Calculated properties

At the r2SCAN+rVV10 shifted to the HSE06 gap level, C6H15Cl3N3P3 (#2) shows a n(589 nm) at 36° from c of 1.77, a RI at 589 nm (vibration direction 37° from b) of 1.78 and an index of refraction along a at a wavelength of 589 nm of 1.93. At the r2SCAN shifted to the HSE06 gap level, Ca1 O6 Pt3 (#65) shows an index of refraction along a at a wavelength of 589 nm of 3.33, an index of refraction along b at a wavelength of 589 nm of 3.54 and a nc(589 nm) of 3.41. According to r2SCAN+rVV10 shifted to the HSE06 gap, zirconium diselenide (#186) has an index of refraction at 589 nm for light polarized perpendicular to the c-axis of 4.60 and a nc(589 nm) of 3.43. According to r2SCAN+U shifted to the HSE06 gap, Ce1 F8 Li2 Np1 (#82) has an index of refraction at 589 nm for light polarized perpendicular to the c-axis of 1.53 and a nc(589 nm) of 1.56. According to r2SCAN+rVV10 shifted to the HSE06 gap, S6 Sb3 Sc1 (#11) has a n (λ = 589 nm, E at 31° to a) of 3.46, an index of refraction along b at a wavelength of 589 nm of 3.71 and a n(589 nm) at 39° from c of 3.80. According to r2SCAN+rVV10 shifted to the HSE06 gap, niobium oxytrifluoride (#39) has an index of refraction along a at a wavelength of 589 nm of 1.86, an index of refraction along b at a wavelength of 589 nm of 1.83 and a nc(589 nm) of 1.97. According to r2SCAN+rVV10 shifted to the HSE06 gap, I2 S1 Yb2 (#166) has an index of refraction at 589 nm for light polarized perpendicular to the c-axis of 2.90 and a nc(589 nm) of 2.79. According to r2SCAN shifted to the HSE06 gap, Rb2CuCr4O14·2H2O (#2) has a n (λ = 589 nm, E at 25° to a) of 1.83, a RI at 589 nm (vibration direction 36° from b) of 1.90 and a n(589 nm) at 33° from c of 1.98. At the r2SCAN shifted to the HSE06 gap level, Li3 O4 Tc1 (#59) shows an index of refraction along a at a wavelength of 589 nm of 2.57, an index of refraction along b at a wavelength of 589 nm of 2.04 and a nc(589 nm) of 2.04. According to r2SCAN shifted to the HSE06 gap, O24 P6 Ta3 Te1 (#146) has an index of refraction at 589 nm for light polarized perpendicular to the c-axis of 1.74 and a nc(589 nm) of 1.47. According to r2SCAN+rVV10 shifted to the HSE06 gap, Bi3 Cs1 Se5 (#62) has an index of refraction along a at a wavelength of 589 nm of 3.90, an index of refraction along b at a wavelength of 589 nm of 4.35 and a nc(589 nm) of 4.93. According to r2SCAN+rVV10 shifted to the HSE06 gap, Mn1 Rb2 Sc2 Se6 (#12) has an index of refraction along b at a wavelength of 589 nm of 2.63, an index of refraction along a at a wavelength of 589 nm of 2.63 and a RI (λ = 589 nm, ⊥ ab plane) of 2.65. According to r2SCAN+rVV10 shifted to the HSE06 gap, Ag2 Cl8 Nb1 Rb1 (#2) has a n (λ = 589 nm, E at 41° to a) of 1.77, a RI at 589 nm (vibration direction 35° from b) of 2.12 and a refractive index approximately perpendicular to (001) at a wavelength of 589 nm of 2.26. According to r2SCAN+U+rVV10 shifted to the HSE06 gap, CsPbVBr6 (C2) has a nc(589 nm) of 1.88, an index of refraction along a at a wavelength of 589 nm of 2.10 and an index of refraction along b at a wavelength of 589 nm of 2.15. According to r2SCAN+rVV10 shifted to the HSE06 gap, C4H12B10O4 (#2) has a n(589 nm) at 44° from c of 1.68, a n(589 nm) at 56° from c of 1.74 and a RI at 589 nm (vibration direction 23° from b) of 1.79. At the r2SCAN+rVV10 shifted to the HSE06 gap level, Br6 Np1 U1 (#12) shows an index of refraction along b at a wavelength of 589 nm of 1.89, a n (λ = 589 nm, E at 23° to a) of 2.01 and a n(589 nm) at 40° from c of 2.03.